| Formula | Symmetry | Theory | Remark | Result |
|---|---|---|---|---|
| Hf2SnSi | Pmma | r²SCAN | - | net magnetic moment 0.00 μB/atom |
| tetragonal ordered Ga0.25Al0.75Sb0.5As0.5 | P-4m2, #115 | HSE06 with spin-orbit coupling | - | excess of the least direct gap over the band gap by HSE06 with spin-orbit coupling 0.02 eV; narrowing of HSE06's band gap by spin-orbit coupling 0.21 eV |
| trigonal TiBiYO6 | P312, #149 | r2SCAN+rVV10 | - | volume 13.0 Å³/atom |
| orthorhombic W2Ag3LiO8 | Pnnm, #58 | r2SCAN+U | - | formation energy -1.61 eV/atom |
| rhombohedral AlKO2 | R-3m, #166 | r²SCAN | - | bulk modulus 138 GPa |
| tetragonal Al4ScCsCTe2Se4 | I-4m2, #119 | r²SCAN | - | theoretical least direct gap 1.12 eV |
| ilmenite BiNaO3 | - | r2SCAN+rVV10 | - | net magnetic moment 0.00 μB/atom |
| monoclinic Ru2SmSi2 | P21/m, #11 | r²SCAN | 4f moments left out | net magnetic moment 0.00 μB/atom |